compound & space group & method & calculated band gap [eV] \\
\hline
Cs2LiLuAs2 & Ibam & r2SCAN+rVV10 & 1.4 \\
MgSO4 (magnesium sulfate) & I-4 & HSE06 & 7.5 \\
ScPSe4 & P-1 & r2SCAN+rVV10 & 1.2 \\
AmCm(PO4)2 & I-4m2 & HSE06 & 3.4 \\